At the B3LYP-D4/C-PCM with 12 explicit outer waters level, the aqueous species Ga(C3H10N2)(H2O)4³⁺ (octahedral, singlet, ligand bound by 2 amine N; ligand, in any protonation state: 1,3-diaminopropane) shows a mean bond length from Ga to the ligand's amine N of 2.056 Å, a mean bond length from Ga to water of 2.031 Å, a number of hydrogen bonds donated to the outer waters of 10 and a number of hydrogen bonds accepted from the outer waters of 3.